First-principles data

With SevenNet-0+D3(BJ) (machine-learned potential), we obtain for Rb4HfTe4 (I-42m) a stiffness matrix element C11 of 17.40 GPa, a stiffness matrix element C12 of 5.65 GPa, a stiffness matrix element C13 of 5.77 GPa, a stiffness matrix element C33 of 17.28 GPa and a stiffness matrix element C44 of -0.29 GPa.
Calculations on PtAuSn6 (R-3) with PET-OMAD-S (machine-learned potential) yield a stiffness matrix element C11 of 89.92 GPa, a stiffness matrix element C12 of 69.86 GPa, a stiffness matrix element C13 of 61.53 GPa, a stiffness matrix element C33 of 57.73 GPa and a stiffness matrix element C44 of 4.10 GPa.
Calculations on Mn4CoPtNi4 (P4/m) with GGA-PBEsol (remark: not the ground state) yield a stiffness matrix element C11 of 263.0 GPa, a stiffness matrix element C12 of 105.3 GPa, a stiffness matrix element C13 of 149.7 GPa, a stiffness matrix element C33 of 297.5 GPa, a stiffness matrix element C44 of 125.1 GPa and a Poisson's ratio νH in the Hill approximation of 0.281.
With GGA-PBEsol, we obtain for GeNi₂Si₃W₂ (P4mm) (remark: doubtful: the cell is unstable against strain in DFT) a stiffness matrix element C11 of 192.5 GPa, a stiffness matrix element C12 of 212.9 GPa, a stiffness matrix element C13 of 182.7 GPa, a stiffness matrix element C33 of 280.9 GPa and a stiffness matrix element C44 of 40.03 GPa.